First-principles data

With DFT (r2SCAN), we obtain for lead incorporated on the tantalum sublattice (Pb_Ta) in Ta2Sn (space group I4/mmm) (1/18 substitution) an electronic density of states near the Fermi level (within about 0.4 eV) of 0.484 states/eV per atom.

Calculations on ZnLaSn (space group I4/mmm) with vdW-DF-C09 (remark: doubtful) yield an electronic density of states near the Fermi level (within about 0.4 eV) of 0.554 states/eV per atom.

Calculations on tin incorporated on the germanium sublattice (Sn_Ge) in V7Ge (space group Pm-3) (1/4 substitution) with DFT (LDA) yield an electronic density of states near the Fermi level (within about 0.4 eV) of 1.085 states/eV per atom.

Calculations on La2Au4Ga3Al (space group C222) with hybrid DFT (HSE06) yield an electronic density of states near the Fermi level (within about 0.4 eV) of 0.405 states/eV per atom.

With DFT (PBEsol), we obtain for a neutral Pt-on-Zn antisite in Sr3Pt7Zn2 (space group C2/m) (48-atom cell) an electronic density of states near the Fermi level (within about 0.4 eV) of 0.500 states/eV per atom.

With DFT (PBEsol), we obtain for Sc2ZrAl6 (space group P6/mmm) an electronic density of states near the Fermi level (within about 0.4 eV) of 0.379 states/eV per atom.

Calculations on a neutral bismuth antisite on the gallium site (Bi_Ga) in Sc10Ga3Bi3 (space group P-62m) (32 atoms per supercell) with SOGGA yield an electronic density of states near the Fermi level (within about 0.4 eV) of 0.816 states/eV per atom.

With hybrid DFT (HSE06), we obtain for a neutral selenium antisite on the silver site (Se_Ag) (site 3 of 3) in Ag5SnSe6 (space group C2/m) (36 atoms per supercell) an electronic density of states near the Fermi level (within about 0.4 eV) of 0.334 states/eV per atom.